niobium (110) on Sb2Te2Se (0001)
functional: r2SCAN+rVV10
remark: this method failed a lab check: work of separation
work of separation: 2.01 J m-2

lead (100) on zirconium nitride (100)
functional: r2SCAN+rVV10
work of separation: 1.12 J m-2
shortest film–substrate distance: 2.54 Å
contact potential: 1.71 eV

Im-3m Li(110) on Pm-3m NiAl(110)
functional: r2SCAN+rVV10
work of separation: 1.92 J m-2
shortest film–substrate distance: 2.39 Å
contact potential: -1.68 eV

TlErS2 (0001) on LiC (101)
functional: r2SCAN+rVV10
work of separation: 0.180 J m-2
shortest film–substrate distance: 2.88 Å
dipole-induced potential shift at the interface: 0.198 eV

aluminum (111) on tungsten disulfide (0001)
functional: r2SCAN+rVV10
remark: this method failed a lab check: work of separation
work of separation: 0.423 J m-2

Pa-3 ZnSe2(100) on F-43m CdSe(100)
functional: r2SCAN+rVV10
work of separation: 0.508 J m-2
shortest film–substrate distance: 3.03 Å
dipole-induced potential shift at the interface: -0.218 eV

platinum diarsenide (100) on lithium fluoride (100)
functional: r2SCAN+rVV10
work of separation: 0.247 J m-2
shortest film–substrate distance: 2.99 Å
dipole-induced potential shift at the interface: 0.340 eV

Im-3m Na(110) on Pm-3m Ba3SnO(100), fit 2
functional: r2SCAN+rVV10
work of separation: 0.719 J m-2
shortest film–substrate distance: 3.12 Å
contact potential: -0.0733 eV

InGaP2 (001) [zincblende (100)] on Ca2ZnN2 (001)
functional: r2SCAN+rVV10
work of separation: 1.22 J m-2
shortest film–substrate distance: 1.91 Å
dipole-induced potential shift at the interface: 2.93 eV

Cu2SiSe3 (010) on copper(I) sulfide (100)
functional: r2SCAN+rVV10
work of separation: 0.541 J m-2
shortest film–substrate distance: 2.22 Å
dipole-induced potential shift at the interface: 0.0412 eV

Nb4O5 (100) on ruthenium (10-11)
functional: r2SCAN+rVV10
work of separation: 4.68 J m-2
shortest film–substrate distance: 2.01 Å
contact potential: -1.01 eV

tin (100) on titanium hydride (101)
functional: r2SCAN+rVV10
work of separation: 1.24 J m-2
shortest film–substrate distance: 2.53 Å
contact potential: -0.0126 eV